{"compound": "lanthanum scandate (LaScO₃)", "space_group": "No. 10", "method": "DFT (PBEsol)", "min. NN distance for Sc [angstrom]": 2.006}